the reaction GaCl₂(AsH₃)(g) + e⁻ → GaCl₂⁺(g) + AsH₃(g) + 2e⁻ was studied in ωB97M-V//ωB97X-D3(BJ) (remark: not checked against measurements), where its 0 K thermochemical threshold energy equals 8.44 eV.